Crystal, Symmetry, Case, Theory, Remark, Result
Ca2Pt2Al, Immm, -, optB88-vdW, -, density of states within about 0.4 eV of the Fermi level 0.428 states/eV per atom
OsRuAl4, Pmc21, 1/1 superlattice, DFT (PBEsol), -, density of states within about 0.4 eV of the Fermi level 0.387 states/eV per atom; shear modulus (Hill average) 86.68 GPa; Young's modulus (Hill average) 224.5 GPa; highest zone-centre vibration of the computed cell 435.4 cm⁻¹; Poisson's ratio (Hill average) 0.295; longitudinal speed of sound in a polycrystal 6.116 km/s
ordered Ta0.5Nb0.5B2, P6/mmm, 1/1 superlattice, DFT (r2SCAN), -, density of states within about 0.4 eV of the Fermi level 0.316 states/eV per atom; shear modulus (Hill average) 211.0 GPa; Young's modulus (Hill average) 514.6 GPa; elastic constant C11 617.5 GPa; elastic constant C13 197.1 GPa; elastic constant C33 460.0 GPa
Ti6AlSn, P-6m2, 1 + 1 superlattice, hybrid DFT (HSE06), -, density of states within about 0.4 eV of the Fermi level 0.613 states/eV per atom
ordered ScIr2Sn0.5Ge0.5, P4/nmm, 2/2 superlattice, DFT (PBEsol), "doubtful: the k-mesh, or the interpolation on it, may be too coarse", density of states within about 0.4 eV of the Fermi level 0.197 states/eV per atom
Ti4IrCu, P4/mmm, -, HISS, -, density of states within about 0.4 eV of the Fermi level 0.377 states/eV per atom
WCo4Pt, F-43m, -, r2SCAN+rVV10, -, density of states within about 0.4 eV of the Fermi level 1.049 states/eV per atom; spin polarisation near the Fermi level -54.97 %; largest spin moment on one atom 1.832 μB
SnTeSe, P3m1, 3/3 superlattice, DFT (LDA), -, density of states within about 0.4 eV of the Fermi level 0.483 states/eV per atom
Hf2CoNi, Amm2, -, DFT (LDA), -, density of states within about 0.4 eV of the Fermi level 0.755 states/eV per atom
TaWN, P4/nmm, -, DFT (r2SCAN), -, density of states within about 0.4 eV of the Fermi level 0.255 states/eV per atom
Sc2IrNi, Fm-3m, -, DFT (PBEsol), -, density of states within about 0.4 eV of the Fermi level 0.542 states/eV per atom
ordered Mg0.5Cd0.5CoNiIn, P-4m2, 1/1 superlattice, hybrid DFT (HSE06), -, density of states within about 0.4 eV of the Fermi level 0.299 states/eV per atom; spin polarisation near the Fermi level -9.89 %; largest spin moment on one atom 1.826 μB
CrRu3Zn2, P4/mmm, -, DFT (PBEsol), doubtful, density of states within about 0.4 eV of the Fermi level 1.066 states/eV per atom; largest spin moment on one atom 0.810 μB
Ni2Sn2Al, P-3m1, -, hybrid DFT (HSE06), -, density of states within about 0.4 eV of the Fermi level 0.320 states/eV per atom
MoSi, Pnma, -, AM05, "doubtful: the average over energy may be far from the value at the Fermi level itself, and can even change the other way", density of states within about 0.4 eV of the Fermi level 0.460 states/eV per atom
Zr2Mn2GaGeC2, P-6m2, 1 + 1 superlattice, MS1, -, density of states within about 0.4 eV of the Fermi level 0.381 states/eV per atom; spin polarisation near the Fermi level -9.39 %; largest spin moment on one atom 1.672 μB
Fe3Pd4Ni, I4/mmm, -, hybrid DFT (HSE06), "doubtful: the cells may be in different spin or electronic states, so their differences needn't come from the stated change", density of states within about 0.4 eV of the Fermi level 0.338 states/eV per atom; spin polarisation near the Fermi level -41.14 %; largest spin moment on one atom 3.651 μB
SrRhNiBiSb, P4/nmm, 1/1 superlattice, mBEEF, -, density of states within about 0.4 eV of the Fermi level 0.620 states/eV per atom
Cu5Sn, R32, -, hybrid DFT (HSE06), -, density of states within about 0.4 eV of the Fermi level 0.238 states/eV per atom
Fe6RuIr, P-3m1, 2 + 2 superlattice, DFT (PBEsol), -, density of states within about 0.4 eV of the Fermi level 1.214 states/eV per atom
molybdenum phosphide, P63/mmc, -, r2SCAN-L, -, density of states within about 0.4 eV of the Fermi level 0.440 states/eV per atom
Y2NiRh, Pmma, 1/1 superlattice, vdW-DF3-opt2, -, density of states within about 0.4 eV of the Fermi level 0.539 states/eV per atom
LaCuAu2, Cmcm, -, HISS, -, density of states within about 0.4 eV of the Fermi level 0.383 states/eV per atom
Cr2Ir2CoNi, P-1, 2/2 superlattice, MVS, -, density of states within about 0.4 eV of the Fermi level 0.934 states/eV per atom
Hf2CuPd, P21/m, 2/2 superlattice, MVS, -, density of states within about 0.4 eV of the Fermi level 0.471 states/eV per atom
HfLi2AgAuHg, Pm, 1/1 superlattice, rVV10, -, density of states within about 0.4 eV of the Fermi level 0.422 states/eV per atom
Sr2Mg4CuAu, C2/m, 2 + 2 superlattice, DFT (LDA), -, density of states within about 0.4 eV of the Fermi level 0.564 states/eV per atom
marcasite-type ruthenium dinitride, -, -, DFT (LDA), -, density of states within about 0.4 eV of the Fermi level 0.471 states/eV per atom
MgZnPb2Bi4, P4/mmm, 1 + 1 superlattice, DFT (PBEsol), -, density of states within about 0.4 eV of the Fermi level 0.506 states/eV per atom
NbCd3, Pm-3m, -, DFT (LDA), -, density of states within about 0.4 eV of the Fermi level 0.457 states/eV per atom
FePtCo2Mn4Pd4, P1, 2/2 superlattice, DFT (r2SCAN), not the ground state, density of states within about 0.4 eV of the Fermi level 0.564 states/eV per atom; spin polarisation near the Fermi level -50.07 %; largest spin moment on one atom 4.075 μB
ordered MnPd2Si0.5Ge0.5, Amm2, 1/1 superlattice, DFT (PBEsol), -, density of states within about 0.4 eV of the Fermi level 0.442 states/eV per atom; spin polarisation near the Fermi level -23.59 %; largest spin moment on one atom 3.799 μB